With HSE06 hybrid DFT, we obtain for Pd on Ga's site in wurtzite GaN (P63mc) (net spin 3 μB at charge 0 and 2 μB at charge -1) (remark: such values missed their lab check) a structural relaxation energy of the q = 0 state from the atomic positions of the q = -1 state of 0.47 eV, a dimensionless Huang–Rhys coupling constant S for the defect relaxing in charge state 0 from its charge -1 geometry of 9.2, an effective mode energy in charge state 0, one-dimensional 0/-1 configuration coordinate of 43 meV, a structural relaxation energy of the q = -1 state from the atomic positions of the q = 0 state of 0.49 eV, a dimensionless Huang–Rhys coupling constant S for the defect relaxing in charge state -1 from its charge 0 geometry of 9.7 and an effective mode energy in charge state -1, one-dimensional 0/-1 configuration coordinate of 42 meV.
With transition-state theory with Eckart tunneling on r2SCAN-D4//ωB97X-D3(BJ), we obtain for the vapor-phase conversion of Rh(CH2CHCH2)(CO)2 into Rh(CH2CHCH2)(SiH2Cl)Cl(CO)2 via SiH2Cl2 oxidative addition (remark: the same calculation in ωB97M-V missed its lab check on rates; may be far slower at low pressure) a log10 k at 100 °C (high-pressure limit, k in cm³ molecule⁻¹ s⁻¹) of -24.3, a log10 k at 200 °C (high-pressure limit, k in cm³ molecule⁻¹ s⁻¹) of -22.4, a log10 k at 300 °C (high-pressure limit, k in cm³ molecule⁻¹ s⁻¹) of -21.2 and a log10 k at 400 °C (high-pressure limit, k in cm³ molecule⁻¹ s⁻¹) of -20.3.